Q: What does transition-state theory on RPBE//r2SCAN+rVV10 give for the etch step (*Si)(*SiH)SiF2 + HF(g) + H2O(g) → (*Si)SiF3 + *SiH2 + H2O(g) (HF breaking the Si-Si chain bond, with H2O as the proton's relay; once the site has reacted with 1 HF) on Si(110), with one H on each top Si atom (1.25 nm² cell) (remark: r2SCAN+rVV10 missed its lab check on barriers; a lower path may exist)?
A: The log10(k/s⁻¹) for barrier crossing from the adsorbed state at 25 °C is -15.8 and the log10(k/s⁻¹) for barrier crossing from the adsorbed state at 250 °C is -4.4.

Q: What does r2SCAN+SOC + Boltzmann transport give for Al3Ir (P6_3/mmc) (remark: the same calculation in r2SCAN missed its lab check; the lattice has imaginary phonons at 295 K in one or more functionals)?
A: The electrical resistivity due to phonon scattering at 373 K, current along a is 36.7 μΩ cm, the phonon-limited electrical resistivity along c at 373 K is 43.9 μΩ cm and the direction-averaged phonon-limited resistivity at 373 K is 38.8 μΩ cm.